According to GFN1-xTB (tight binding), a 2D slab of TiZr₂Se₆ (remark: doubtful: the cell and its end members may not have kept one structure) has a ΔE_mix vs. isostructural 2D TiSe₂ and 2D ZrSe₂ of 3.003 meV/atom. At the MACE-MPA-0+D3(BJ) (machine-learned potential) level, a sheet of ZrTiSe4 (remark: doubtful: the cell and its end members may not have kept one structure) shows a ΔE_mix vs. isostructural 2D TiSe₂ and 2D ZrSe₂ of 19.05 meV/atom. At the HSE06 level, a 2D slab of ordered Zr₀.₂₅Ti₀.₇₅Se₂ (remark: doubtful: it includes the strain energy of another functional's geometry) shows a ΔE_mix vs. isostructural 2D TiSe₂ and 2D ZrSe₂ of 20.81 meV/atom.